Computed values

gaseous TiF4(thf), name: tetrafluoro(tetrahydrofuran)titanium by binary-encounter-Bethe (BEB) theory on Hartree-Fock orbitals with an ωB97M-V threshold (remark: not checked against measurements; Hartree-Fock's electronic state may differ from DFT's) => σ<sub>ion</sub> (total, electron impact, 12 eV) 0.0620 Å², σ<sub>ion</sub> (total, electron impact, 15 eV) 0.473 Å², σ<sub>ion</sub> (total, electron impact, 20 eV) 2.68 Å², σ<sub>ion</sub> (total, electron impact, 30 eV) 8.02 Å², σ<sub>ion</sub> (total, electron impact, 50 eV) 13.6 Å², σ<sub>ion</sub> (total, electron impact, 70 eV) 15.7 Å²
gaseous GeCl3Br, name: bromotrichlorogermane by binary-encounter-Bethe (BEB) theory on Hartree-Fock orbitals with an ωB97M-V threshold (remark: not checked against measurements) => σ<sub>ion</sub> (total, electron impact, 12 eV) 0.172 Å², σ<sub>ion</sub> (total, electron impact, 15 eV) 1.69 Å², σ<sub>ion</sub> (total, electron impact, 20 eV) 5.54 Å², σ<sub>ion</sub> (total, electron impact, 30 eV) 10.6 Å², σ<sub>ion</sub> (total, electron impact, 50 eV) 14.6 Å², σ<sub>ion</sub> (total, electron impact, 70 eV) 15.2 Å²
gaseous SbCl2(OMe), name: dichloro(methoxo)antimony by binary-encounter-Bethe (BEB) theory on Hartree-Fock orbitals with an ωB97M-V threshold (remark: not checked against measurements) => σ<sub>ion</sub> (total, electron impact, 12 eV) 0.209 Å², σ<sub>ion</sub> (total, electron impact, 15 eV) 1.62 Å², σ<sub>ion</sub> (total, electron impact, 20 eV) 4.80 Å², σ<sub>ion</sub> (total, electron impact, 30 eV) 9.36 Å², σ<sub>ion</sub> (total, electron impact, 50 eV) 13.1 Å², σ<sub>ion</sub> (total, electron impact, 70 eV) 13.9 Å²
gaseous Ga(O2CH)3, name: tris(formato)gallium by binary-encounter-Bethe (BEB) theory on Hartree-Fock orbitals with an ωB97M-V threshold (remark: not checked against measurements) => σ<sub>ion</sub> (total, electron impact, 12 eV) 0.0455 Å², σ<sub>ion</sub> (total, electron impact, 15 eV) 0.700 Å², σ<sub>ion</sub> (total, electron impact, 20 eV) 2.82 Å², σ<sub>ion</sub> (total, electron impact, 30 eV) 7.46 Å², σ<sub>ion</sub> (total, electron impact, 50 eV) 12.4 Å², σ<sub>ion</sub> (total, electron impact, 70 eV) 14.4 Å²
gaseous GaF, name: gallium monofluoride by binary-encounter-Bethe (BEB) theory on Hartree-Fock orbitals with an ωB97M-V threshold (remark: not checked against measurements) => σ<sub>ion</sub> (total, electron impact, 12 eV) 0.162 Å², σ<sub>ion</sub> (total, electron impact, 15 eV) 0.526 Å², σ<sub>ion</sub> (total, electron impact, 20 eV) 1.27 Å², σ<sub>ion</sub> (total, electron impact, 30 eV) 2.37 Å², σ<sub>ion</sub> (total, electron impact, 50 eV) 3.40 Å², σ<sub>ion</sub> (total, electron impact, 70 eV) 3.77 Å²
gaseous InH3(C2H4), name: (ethylene)trihydridoindium by binary-encounter-Bethe (BEB) theory on Hartree-Fock orbitals with an ωB97M-V threshold (remark: not checked against measurements) => σ<sub>ion</sub> (total, electron impact, 12 eV) 0.764 Å², σ<sub>ion</sub> (total, electron impact, 15 eV) 2.08 Å², σ<sub>ion</sub> (total, electron impact, 20 eV) 4.39 Å², σ<sub>ion</sub> (total, electron impact, 30 eV) 7.51 Å², σ<sub>ion</sub> (total, electron impact, 50 eV) 10.1 Å², σ<sub>ion</sub> (total, electron impact, 70 eV) 10.5 Å²
gaseous Si(NCO)4, name: tetrakis(isocyanato)silane by binary-encounter-Bethe (BEB) theory on Hartree-Fock orbitals with an ωB97M-V threshold (remark: not checked against measurements) => σ<sub>ion</sub> (total, electron impact, 12 eV) 0.140 Å², σ<sub>ion</sub> (total, electron impact, 15 eV) 1.09 Å², σ<sub>ion</sub> (total, electron impact, 20 eV) 3.49 Å², σ<sub>ion</sub> (total, electron impact, 30 eV) 8.97 Å², σ<sub>ion</sub> (total, electron impact, 50 eV) 14.7 Å², σ<sub>ion</sub> (total, electron impact, 70 eV) 16.8 Å²
gaseous SeCl4, name: selenium tetrachloride by binary-encounter-Bethe (BEB) theory on Hartree-Fock orbitals with an ωB97M-V threshold (remark: not checked against measurements) => σ<sub>ion</sub> (total, electron impact, 12 eV) 0.231 Å², σ<sub>ion</sub> (total, electron impact, 15 eV) 1.86 Å², σ<sub>ion</sub> (total, electron impact, 20 eV) 5.58 Å², σ<sub>ion</sub> (total, electron impact, 30 eV) 10.7 Å², σ<sub>ion</sub> (total, electron impact, 50 eV) 14.8 Å², σ<sub>ion</sub> (total, electron impact, 70 eV) 15.5 Å²
gaseous TiCl3(NSi2H6), name: trichloro(disilylamido)titanium by binary-encounter-Bethe (BEB) theory on Hartree-Fock orbitals with an ωB97M-V threshold (remark: not checked against measurements; Hartree-Fock's electronic state may differ from DFT's) => σ<sub>ion</sub> (total, electron impact, 12 eV) 0.211 Å², σ<sub>ion</sub> (total, electron impact, 15 eV) 1.86 Å², σ<sub>ion</sub> (total, electron impact, 20 eV) 7.09 Å², σ<sub>ion</sub> (total, electron impact, 30 eV) 14.3 Å², σ<sub>ion</sub> (total, electron impact, 50 eV) 19.8 Å², σ<sub>ion</sub> (total, electron impact, 70 eV) 20.9 Å²
gaseous ZrCl2(OMe)2, name: dichlorodimethoxozirconium by binary-encounter-Bethe (BEB) theory on Hartree-Fock orbitals with an ωB97M-V threshold (remark: not checked against measurements; Hartree-Fock's electronic state may differ from DFT's) => σ<sub>ion</sub> (total, electron impact, 12 eV) 0.282 Å², σ<sub>ion</sub> (total, electron impact, 15 eV) 2.04 Å², σ<sub>ion</sub> (total, electron impact, 20 eV) 5.90 Å², σ<sub>ion</sub> (total, electron impact, 30 eV) 11.7 Å², σ<sub>ion</sub> (total, electron impact, 50 eV) 16.7 Å², σ<sub>ion</sub> (total, electron impact, 70 eV) 18.1 Å²
gaseous Zr(NCO)4, name: tetrakis(isocyanato)zirconium by binary-encounter-Bethe (BEB) theory on Hartree-Fock orbitals with an ωB97M-V threshold (remark: not checked against measurements; Hartree-Fock's electronic state may differ from DFT's) => σ<sub>ion</sub> (total, electron impact, 12 eV) 0.188 Å², σ<sub>ion</sub> (total, electron impact, 15 eV) 1.40 Å², σ<sub>ion</sub> (total, electron impact, 20 eV) 4.13 Å², σ<sub>ion</sub> (total, electron impact, 30 eV) 10.1 Å², σ<sub>ion</sub> (total, electron impact, 50 eV) 16.0 Å², σ<sub>ion</sub> (total, electron impact, 70 eV) 18.2 Å²
gaseous SiH2Et2, name: diethylsilane by binary-encounter-Bethe (BEB) theory on Hartree-Fock orbitals with an ωB97M-V threshold (remark: not checked against measurements) => σ<sub>ion</sub> (total, electron impact, 12 eV) 0.275 Å², σ<sub>ion</sub> (total, electron impact, 15 eV) 1.61 Å², σ<sub>ion</sub> (total, electron impact, 20 eV) 5.07 Å², σ<sub>ion</sub> (total, electron impact, 30 eV) 10.2 Å², σ<sub>ion</sub> (total, electron impact, 50 eV) 14.2 Å², σ<sub>ion</sub> (total, electron impact, 70 eV) 14.9 Å²